DFT results

## Nd-substituted polar orthorhombic HfO2 with Nd on 6.25% of cation sites and 1.56% of the O sites vacant to compensate it, (111) film at +2% biaxial strain, one quasi-random Hf30Nd2O63 cell, single domain, axis 1 the long one and 3 along the polarization as counted from fluorite
r2SCAN results
remark: not checked against measurements
e33: -1.80 C/m²
e31: -3.54 C/m²
e32: -2.19 C/m²
e15: -0.63 C/m²
e24: 0.55 C/m²

## AlN (wurtzite), Ca content 16.7% and Ti content 16.7% of cation sites, (0001) film at -2% biaxial strain, one quasi-random Al32Ca8Ti8N48 cell, single domain
LDA results
remark: not checked against measurements
e33: 1.33 C/m²
e31: -0.73 C/m²
e15: -0.47 C/m²
thin-film piezoelectric stress constant e31,f (clamped): -1.35 C/m²

## polar orthorhombic (Pca21) HfO2 with La on 12.5% of the cation sites and Nb on 12.5% of the cation sites, stress-free, one quasi-random Hf24La4Nb4O64 cell, single domain, axis 1 the long one and 3 along the polarization as counted from fluorite
r2SCAN+rVV10 results
remark: not checked against measurements
e33: -3.06 C/m²
e31: -3.09 C/m²
e32: -1.78 C/m²
e15: -0.39 C/m²
e24: 0.80 C/m²

## wurtzite AlN with Zn on 25% of the cation sites and Zr on 25% of the cation sites, stress-free, one quasi-random Al24Zn12Zr12N48 cell, single domain
PBEsol results
remark: not checked against measurements
e33: 2.88 C/m²
e31: -0.60 C/m²
e15: -0.31 C/m²
thin-film piezoelectric stress constant e31,f (clamped): -2.46 C/m²

## polar Pca2₁ phase of Hf0.5Zr0.5O2 with 3.12 cat.% Y and H on 1.56% of anion sites, stress-free, one quasi-random Zr16Hf15YO63H cell, single domain, axis 1 the long one and 3 along the polarization as counted from fluorite
HSE06 results
remark: not checked against measurements
e33: -1.29 C/m²
e31: -1.82 C/m²
e32: -1.54 C/m²
e15: -0.29 C/m²
e24: 0.57 C/m²

## HfO2 (Pca2₁) doped with Ti at 12.5% of the cation sublattice, (111) film at 0% biaxial strain, one quasi-random Hf28Ti4O64 cell, single domain, axis 1 the long one and 3 along the polarization as counted from fluorite
PBEsol results
remark: not checked against measurements
e33: -1.79 C/m²
e31: -2.89 C/m²
e32: -2.03 C/m²
e15: -0.52 C/m²
e24: 0.73 C/m²

## Gd-substituted polar orthorhombic Hf0.5Zr0.5O2 with Gd on 12.5% of cation sites and 3.12% of the O sites vacant to compensate it, (111) film at +2% biaxial strain, one quasi-random Hf14Zr14Gd4O62 cell, single domain, axis 1 the long one and 3 along the polarization as counted from fluorite
r2SCAN+rVV10 results
remark: not checked against measurements; the polar phase is strongly distorted; functionals disagree widely
e33: -0.45 C/m²

## GaN (wurtzite), Ca content 25% and Ti content 25% of cation sites, stress-free, one quasi-random Ga24Ca12Ti12N48 cell, single domain
PBEsol results
remark: not checked against measurements
e33: 1.53 C/m²
e31: -0.47 C/m²
e15: -0.26 C/m²
thin-film piezoelectric stress constant e31,f (clamped): -1.37 C/m²

## Y-substituted polar orthorhombic HfO2 with Y on 6.25% of cation sites and 1.56% of the O sites vacant to compensate it, (001) film at 0% biaxial strain, one quasi-random Hf30Y2O63 cell, single domain, axis 1 the long one and 3 along the polarization as counted from fluorite
r2SCAN+rVV10 results
remark: not checked against measurements
e33: -1.34 C/m²
e31: -1.34 C/m²
e32: -1.38 C/m²
e15: -0.19 C/m²
e24: 0.60 C/m²

## HfO2, polar orthorhombic phase (Pca21), (001) film at -1% biaxial strain, single domain, axis 1 the long one and 3 along the polarization as counted from fluorite
LDA results
remark: not checked against measurements
e33: -1.20 C/m²
e31: -0.98 C/m²
e32: -1.36 C/m²
e15: -0.07 C/m²
e24: 0.78 C/m²

## La-doped wurtzite Ga0.75Sc0.25N with La on 8.33% of cation sites, stress-free, one quasi-random Ga32Sc12La4N48 cell, single domain
r2SCAN results
remark: not checked against measurements
e33: 1.76 C/m²
e31: -0.50 C/m²
e15: -0.36 C/m²
thin-film piezoelectric stress constant e31,f (clamped): -1.36 C/m²

## FE-phase ZrO2 (Pca21) with [Sr] = 6.25% of cation sites, compensating [V_O] = 3.12% of O sites and the dopants filling consecutive cation c-planes one by one, stress-free, Zr30Sr2O62 cell, single domain, axis 1 the long one and 3 along the polarization as counted from fluorite
PBEsol results
remark: not checked against measurements; functionals disagree widely
e33: -1.05 C/m²

## ZrO2, polar orthorhombic phase (Pca21), (001) film at +2% biaxial strain, single domain, axis 1 the long one and 3 along the polarization as counted from fluorite
LDA results
remark: not checked against measurements
e33: -2.35 C/m²
e31: -2.21 C/m²
e32: -1.93 C/m²
e15: -0.44 C/m²
e24: 0.63 C/m²

## ZnO:S (wurtzite, 2.08% of anion sites substituted), stress-free, Zn48O47S cell, single domain
r2SCAN+rVV10 results
remark: not checked against measurements
e33: 1.31 C/m²
e31: -0.66 C/m²
e15: -0.52 C/m²
thin-film piezoelectric stress constant e31,f (clamped): -1.34 C/m²

## wurtzite AlN with Sc on 50% of the cation sites, with the dopants confined to every second basal plane, stress-free, Al24Sc24N48 cell, single domain
r2SCAN+rVV10 results
remark: functionals disagree widely
e33: 1.94 C/m²

## Mg-doped wurtzite ZnO with Mg on 16.7% of cation sites, (0001) film at +3% biaxial strain, one quasi-random Zn40Mg8O48 cell, single domain
PBEsol results
remark: not checked against measurements
e33: 1.88 C/m²
e31: -0.43 C/m²
e15: -0.36 C/m²
thin-film piezoelectric stress constant e31,f (clamped): -1.75 C/m²